BEEF-vdW gives FeB-type TiSi (Pnma) a volume of 14.8 Å³/atom.